Simulation summary

When Mn2GeSe4 (Pnma) is calculated with DFT (r2SCAN), the single-axis rms displacement u_rms (Mn, 0 K) is 0.054 Å, the single-axis rms displacement u_rms (Ge, 0 K) is 0.042 Å and the single-axis rms displacement u_rms (Se, 0 K) is 0.044 Å.

We ran r2SCAN+rVV10 on La2CaTe4 (No. 122) and found that its single-axis rms displacement u_rms (Ca, 0 K) is 0.061 Å, its single-axis rms displacement u_rms (La, 0 K) is 0.038 Å and its single-axis rms displacement u_rms (Te, 0 K) is 0.040 Å.

We ran DFT (r2SCAN) on Cr4AlAuS8 (No. 216) and found that its single-axis rms displacement u_rms (Au, 0 K) is 0.040 Å, its single-axis rms displacement u_rms (Al, 0 K) is 0.050 Å, its single-axis rms displacement u_rms (Cr, 0 K) is 0.042 Å and its single-axis rms displacement u_rms (S, 0 K) is 0.047 Å.

When NiCaSi2 (No. 63) is calculated with DFT (r2SCAN), the single-axis rms displacement u_rms (Ca, 0 K) is 0.048 Å, the single-axis rms displacement u_rms (Ni, 0 K) is 0.042 Å and the single-axis rms displacement u_rms (Si, 0 K) is 0.051 Å.

We ran r2SCAN+U on MoMnLaCaO6 (No. 7) and found that its single-axis rms displacement u_rms (Ca, 0 K) is 0.051 Å, its single-axis rms displacement u_rms (La, 0 K) is 0.035 Å, its single-axis rms displacement u_rms (Mn, 0 K) is 0.042 Å, its single-axis rms displacement u_rms (Mo, 0 K) is 0.032 Å and its single-axis rms displacement u_rms (O, 0 K) is 0.060 Å.

We ran DFT (r2SCAN) on scheelite-type HfSiO4 (No. 88) and found that its single-axis rms displacement u_rms (Hf, 0 K) is 0.026 Å, its single-axis rms displacement u_rms (Si, 0 K) is 0.038 Å and its single-axis rms displacement u_rms (O, 0 K) is 0.049 Å.

We ran DFT (r2SCAN) on Ca2RhSnO6 (P21/c) and found that its single-axis rms displacement u_rms (Ca, 0 K) is 0.048 Å, its single-axis rms displacement u_rms (Rh, 0 K) is 0.029 Å, its single-axis rms displacement u_rms (Sn, 0 K) is 0.030 Å and its single-axis rms displacement u_rms (O, 0 K) is 0.056 Å.

We ran DFT (r2SCAN) on Mg3ZnO4 (P4/mmm) and found that its single-axis rms displacement u_rms (Mg, 0 K) is 0.047 Å, its single-axis rms displacement u_rms (Zn, 0 K) is 0.039 Å and its single-axis rms displacement u_rms (O, 0 K) is 0.052 Å.

We ran r2SCAN+U on SrMgV(PO4)2 (P-1) and found that its single-axis rms displacement u_rms (Sr, 0 K) is 0.042 Å, its single-axis rms displacement u_rms (Mg, 0 K) is 0.054 Å, its single-axis rms displacement u_rms (V, 0 K) is 0.040 Å, its single-axis rms displacement u_rms (P, 0 K) is 0.040 Å and its single-axis rms displacement u_rms (O, 0 K) is 0.057 Å.

When Ag2BaO2 (No. 141) is calculated with DFT (r2SCAN), the single-axis rms displacement u_rms (Ag, 0 K) is 0.047 Å, the single-axis rms displacement u_rms (Ba, 0 K) is 0.041 Å and the single-axis rms displacement u_rms (O, 0 K) is 0.069 Å.

When NbOBr2 (No. 5) is calculated with r2SCAN+rVV10, the single-axis rms displacement u_rms (Nb, 0 K) is 0.036 Å, the single-axis rms displacement u_rms (O, 0 K) is 0.064 Å and the single-axis rms displacement u_rms (Br, 0 K) is 0.046 Å.

We ran DFT (r2SCAN) on CaO2 (No. 15) and found that its single-axis rms displacement u_rms (Ca, 0 K) is 0.046 Å and its single-axis rms displacement u_rms (O, 0 K) is 0.059 Å.

When Cs2SiS3 (No. 12) is calculated with r2SCAN+rVV10, the single-axis rms displacement u_rms (Cs, 0 K) is 0.052 Å, the single-axis rms displacement u_rms (Si, 0 K) is 0.053 Å and the single-axis rms displacement u_rms (S, 0 K) is 0.063 Å.

We ran DFT (r2SCAN) on C-type Tm2O3 and found that its single-axis rms displacement u_rms (Tm, 0 K) is 0.028 Å and its single-axis rms displacement u_rms (O, 0 K) is 0.052 Å.

When Ba5P9 (No. 43) is calculated with r2SCAN+rVV10, the single-axis rms displacement u_rms (Ba, 0 K) is 0.043 Å and the single-axis rms displacement u_rms (P, 0 K) is 0.059 Å.

When zeta-Ti4N3 is calculated with DFT (r2SCAN), the single-axis rms displacement u_rms (Ti, 0 K) is 0.038 Å and the single-axis rms displacement u_rms (N, 0 K) is 0.049 Å.

When Ge2V2O7 (No. 15) is calculated with r2SCAN+U, the single-axis rms displacement u_rms (Ge, 0 K) is 0.037 Å, the single-axis rms displacement u_rms (V, 0 K) is 0.039 Å and the single-axis rms displacement u_rms (O, 0 K) is 0.061 Å.

When ZnMgO2 (No. 122) is calculated with DFT (r2SCAN), the single-axis rms displacement u_rms (Mg, 0 K) is 0.050 Å, the single-axis rms displacement u_rms (Zn, 0 K) is 0.042 Å and the single-axis rms displacement u_rms (O, 0 K) is 0.054 Å.

When Fr2AgCmCl6 (No. 225) is calculated with r2SCAN+rVV10, the single-axis rms displacement u_rms (Fr, 0 K) is 0.047 Å, the single-axis rms displacement u_rms (Ag, 0 K) is 0.049 Å, the per-axis r.m.s. atomic displacement of Cm at T = 0 K is 0.035 Å and the single-axis rms displacement u_rms (Cl, 0 K) is 0.072 Å.

When Bi2PdO4 (P4/ncc) is calculated with DFT (r2SCAN), the single-axis rms displacement u_rms (Bi, 0 K) is 0.033 Å, the single-axis rms displacement u_rms (Pd, 0 K) is 0.034 Å and the single-axis rms displacement u_rms (O, 0 K) is 0.058 Å.

We ran DFT (r2SCAN) on hexagonal WC and found that its single-axis rms displacement u_rms (W, 0 K) is 0.022 Å and its single-axis rms displacement u_rms (C, 0 K) is 0.048 Å.

We ran r2SCAN+rVV10 on TlHoS2 (R-3m) and found that its single-axis rms displacement u_rms (Tl, 0 K) is 0.045 Å, its single-axis rms displacement u_rms (Ho, 0 K) is 0.034 Å and its single-axis rms displacement u_rms (S, 0 K) is 0.052 Å.

When TiCrIn2F8 (No. 2) is calculated with r2SCAN+U+rVV10, the single-axis rms displacement u_rms (In, 0 K) is 0.051 Å, the single-axis rms displacement u_rms (Cr, 0 K) is 0.040 Å, the single-axis rms displacement u_rms (Ti, 0 K) is 0.042 Å and the single-axis rms displacement u_rms (F, 0 K) is 0.067 Å.

When SmRbSe2 (No. 166) is calculated with r2SCAN+rVV10, the single-axis rms displacement u_rms (Rb, 0 K) is 0.051 Å, the single-axis rms displacement u_rms (Sm, 0 K) is 0.036 Å and the single-axis rms displacement u_rms (Se, 0 K) is 0.044 Å.